monoclinic La₆Rh₃Pd (No. 11) was studied in PBEsol, where its G-modulus equals 13 GPa and its Young's modulus equals 35 GPa.
Within r2SCAN, a (11-1)-oriented monoclinic Ca₂MgTeO₆ surface (No. 12) is found to have an energy change upon CO adsorption on a metal or metalloid ion of -0.37 eV.